Calculated properties

When V_O–N complex near the a-Al<sub>2</sub>O<sub>3</sub>/a-InGa<sub>3</sub>Zn<sub>2</sub>O<sub>8</sub> interface (0.4 Å deep in a-Al<sub>2</sub>O<sub>3</sub>, measured from interface 2) is calculated with HSE06 (remark: one site in one model; the defect moves or rebonds away from this site; includes a wider rearrangement of the stack; an unsure charge correction; this method missed its lab check), the transition level above valence band of amorphous InGa3Zn2O8 (+5/+4) is 1.67 eV.

We ran TASK on C on O's site with added H near the interface of amorphous HfO2 on amorphous InGa3Zn2O8 (6.8 Å into the amorphous InGa3Zn2O8 from interface 2) (remark: one site in one model; a metastable level in HSE06; includes a wider rearrangement of the stack; an unsure charge correction; the same calculation in HSE06 missed its lab check) and found that its transition level above valence band of amorphous InGa3Zn2O8 (+4/+3) is 1.33 eV.